When a (11-20)-oriented surface of trigonal Fe5Si (P-3m1) (d_slab = 7.9 Å) is calculated with r2SCAN meta-GGA, the computed energy band gap is 0.00 eV. We ran DFT (PBEsol) on the (110) surface of VCo8 (I4/mmm) (10.4 Å film) (remark: doubtful) and found that its density of states within about 0.2 eV of the Fermi energy is 1.203 states/eV per atom, its spin polarization ratio near the Fermi energy is -65.05 % and its maximum atom-resolved spin moment is 1.572 μ_B. We ran HSE06 hybrid DFT on a (110)-oriented surface of tetragonal TaRu5Si4 (P4/mmm) (d_slab = 6.2 Å) and found that its electron work function is 4.83 eV. When neutral Ti on the Sb site (Ti_Sb) (next to 10 Ti) in monoclinic Ti10PdSb5 (C2) (32-atom supercell) is calculated with r2SCAN+D3(BJ)-ATM, the density of states within about 0.4 eV of the Fermi energy is 0.910 states/eV per atom. We ran HLE17 on a (010)-oriented surface of orthorhombic SmSeO3Cl (Pnma) (d_slab = 3.6 Å) and found that its maximum atom-resolved spin moment is 5.184 μ_B. We ran r2SCAN meta-GGA on the (11-20) surface of NiAgBi2 (P-3m1) (12.9 Å film) (remark: doubtful) and found that its density of states within about 0.2 eV of the Fermi energy is 0.420 states/eV per atom. When tetragonal Ru4IrNiAl6 (P4mm) is calculated with vdW-DF-cx, the density of states within about 0.4 eV of the Fermi energy is 0.538 states/eV per atom. When a substitutional Ge impurity at the Al site (Ge_Al) in tetragonal Hf4NiAl (I422) (1/4 substitution) is calculated with r2SCAN meta-GGA, the unit-cell edge length a is 6.654 Å, the unit-cell parameter c is 5.079 Å, the avg. dopant–NN distance (2 neighbors) is 2.573 Å and the lattice volume change on a per-atom basis is -0.364 %. We ran DFT-LDA on Tl2SnF2Br3Cl (Cm) (remark: doubtful: it includes the strain energy of another functional's geometry) and found that its formation energy referenced to the C2/m phases of Tl2SnF2Cl4 and Tl2SnF2Br4 is 0.357 meV atom⁻¹. We ran HSE06 hybrid DFT on a substitutional K impurity at the Ba site (K_Ba) in orthorhombic Ba2Au4Sn3Sb (C222) (1/6 substitution) and found that its energy of substitution is 1.83 eV. When a (001)-oriented surface of monoclinic Au6In3Sb2 (P2_1/c) (d_slab = 9.8 Å) is calculated with HSE06 hybrid DFT (remark: doubtful: the cells may differ in a second way, such as a distortion that only some of them made, so their differences needn't come from the stated change), the density of states within about 0.2 eV of the Fermi energy is 0.325 states/eV per atom. When a (001)-oriented surface of monoclinic Ba8CuGa2 (C2/m) (d_slab = 15.0 Å) is calculated with DFT-LDA, the density of states within about 0.2 eV of the Fermi energy is 0.808 states/eV per atom. We ran DFT-LDA on a neutral C interstitial (C_i) in hexagonal Ni6In2BiSb (P-6m2) (30-atom supercell, referenced to the pure elements) (remark: doubtful: it includes the strain energy of another functional's geometry) and found that its E_f is 0.08 eV. When a (110)-oriented surface of orthorhombic LaCuO3 (Pbcm) (d_slab = 7.6 Å) is calculated with HISS, the VBM depth below vacuum is 5.76 eV. When tetragonal ordered Ta0.5Nb0.5W (P4/mmm) is calculated with PET-OMAD-S (machine-learned potential), the volume per atom is 16.5 Å³/atom. When a neutral vacancy on the Se sublattice (V_Se) (site 2 of 4) in trigonal Sn2PtS2Se4 (P3m1) (36-atom supercell) is calculated with N12-SX, the computed maximum bandgap in the neighbourhood of the Fermi energy is 0.555 eV and the computed energy separation between the highest filled and lowest empty states is 0.555 eV. We ran r2SCAN meta-GGA on neutral Al on the Ti site (Al_Ti) (site 2 of 3) in trigonal Ti5TaAl2C4 (P-3m1) (48-atom supercell, referenced to the pure elements) and found that its E_f is 2.08 eV. When a neutral vacancy on the H sublattice (V_H) in hexagonal CeIrAlH2 (P6_3/mmc) (30-atom supercell, referenced to the pure elements) is calculated with HSE06 hybrid DFT (remark: doubtful: it includes the strain energy of another functional's geometry), the E_f is -3.16 eV. We ran PET-OMat-S (machine-learned potential) on a (100)-oriented surface of orthorhombic Fe3Ni2 (Pmna) (d_slab = 8.0 Å) and found that its E_surf is 2.14 J m-2. When Sn substituting for Nb (next to 1 C and 5 N) in Ti5Nb3C2N6 (Pm) (1 in 6) is calculated with HSE06 hybrid DFT, the density of states within about 0.4 eV of the Fermi energy is 0.318 states/eV per atom. We ran rev-vdW-DF2 on monoclinic ordered MoS0.5Te0.75Se0.75 (Pm) (remark: doubtful: it includes the strain energy of another functional's geometry) and found that its formation enthalpy is -0.58 eV/atom. We ran r2SCAN+rVV10 on a substitutional Se impurity at the I site (Se_I) (site 2 of 4) in orthorhombic MoI3 (Pmmn) (1/24 substitution) and found that its total magnetization of the cell is 1 μ_B. When trigonal TaW3S5Se3 (P3m1) is calculated with r2SCAN+D3(BJ), the density of states within about 0.4 eV of the Fermi energy is 0.182 states/eV per atom. We ran DFT-LDA on a sheet of Y2GeCl2 (R-3m) (3 layers) and found that its conduction band minimum below the vacuum level is 4.52 eV.